First-principles data

* Ti3NbO8(001) surface (P2/m), O termination above Ti: r2SCAN+U mean specific surface energy 1.02 J/m², isotropic part of the mean tensile surface stress 0.7 N/m